Computed values

Crystal & Space group & Case & Method & Remark & Result \\
\hline
FeCo7 & Fmmm & (010) biaxial strain, ε = -1% & EAM (force field) & - & volume per atom 11 Å^3/atom \\
La2CuTiSe6 & Fm-3m & - & PBEsol & - & mean density of states in a window of roughly ±0.2 eV centred on EF 0.334 states/eV per atom \\
BiI & F-43m & - & optB88-vdW & doubtful: it includes the strain energy of another functional's geometry & ΔE (vs. C2/m phase) 889.4 meV/atom \\
PbCr2GeO6 & P4mm & - & rev-vdW-DF2 & - & ΔEf -1.7 eV per atom \\